First-principles data

PBEsol gives BiO6SbSr in P312 a static dielectric constant κ of 11.
vdW-DF-cx predicts that Hf3IrZr2 in R-3m has a calculated energy band gap of 0.0 eV.